r2SCAN meta-GGA gives CrZr3S6 (space group R-3) a heat of formation of -1.66 eV atom⁻¹.